When the neutral Si self-interstitial (Siᵢ) in orthorhombic Zr₃Ge₂SiN₈ (space group Imm2) (28-site supercell, all Δμ = 0 relative to the elemental phases) is calculated with TM (remark: doubtful: it includes the strain energy of another functional's geometry), the formation energy E_f is -1.4 eV.
When a two-dimensional (2D) nanosheet of monoclinic ordered WS₀.₅Te₁.₅ (space group Pm) (thickness 1 layer) is calculated with r2SCAN+D3(BJ), the ΔH_f is -0.2 eV/atom.